Calculated properties

compound, space group, functional, V/N [Å³ per atom]
hexagonal FeInHf2O6, "P6/mmm, hexagonal", r²SCAN+U, 16.9